{"formula": "α-PbO2", "sg": "Pbcn", "case": "+1.6% uniaxial strain along [001], other dimensions held", "xc": "r2SCAN meta-GGA", "total energy per atom referenced to zero strain [meV atom⁻¹]": 1.821, "uniaxial stress (tension positive) [GPa]": 3.090}
{"formula": "VMnAl2", "sg": "P4/mmm", "case": "+3% biaxial strain in the (001) plane", "xc": "SevenNet-0 (machine-learned potential)", "total energy per atom referenced to zero strain [meV atom⁻¹]": 4.792, "half-trace of the in-plane stress tensor (compression negative) [GPa]": 1.067}
{"formula": "intermetallic NdNiAl₂", "sg": "Cmcm, orthorhombic", "case": "uniaxial strain ∥ [001]: +2%", "xc": "DFT (PBEsol)", "remark": "doubtful: the cells may be in different spin or electronic states, so their differences needn't come from the stated change", "total energy per atom referenced to zero strain [meV atom⁻¹]": -6.480}
{"formula": "scandium dioxide", "sg": "C2/m, monoclinic", "case": "+2.4% equibiaxial strain in (001)", "xc": "HSE06 hybrid DFT", "remark": "doubtful: two programs disagree under PBEsol", "total energy per atom referenced to zero strain [meV atom⁻¹]": 11.19}